When Ti3NbCo4Cu2 in Amm2 is calculated with DFT-r2SCAN, the density is 7.539 g/cm3, the ⟨d_NN⟩ is 2.428 Å, the a is 2.889 Å, the unit-cell parameter b is 9.556 Å, the c-axis length is 9.563 Å and the avg. distance from Ti to its 6 NNs is 2.458 Å.
When triclinic BaCrO7P2 in P-1 is calculated with N12, the magnetic moment per atom is 0.36 Bohr magnetons per atom.
We ran optB88-vdW on the (010) surface of Pd4BiAs3 in Imm2 (18.0 Å film) and found that its electron work function is 5.09 eV.
When the (110) surface of Sr4CaO5 in I4/m (5.6 Å film) is calculated with r2SCAN+D4, the surface energy γ is 1.11 J/m².
We ran LAK on the (11-20) surface of BeHfSi in P63/mmc (7.4 Å film) and found that its computed energy gap is 0.00 eV.
When orthorhombic IrNb in Pnma is calculated with vdW-DF, the mean density of states in a window of roughly ±0.4 eV centred on E_F is 0.725 states/eV per atom.
We ran r2SCAN0 on Mg2ZrTiNi4Bi4 in I-4 and found that its computed energy gap is 1.04 eV.
When neutral antisite sulfur on the selenium sublattice (SSe) (site 2 of 4) in trigonal Ge6SSe4Te in P3m1 (36 atoms/cell) is calculated with DFT-PBEsol, the computed largest energy gap near the Fermi level is 0.244 eV and the computed energy gap between occupied and unoccupied states is 0.244 eV.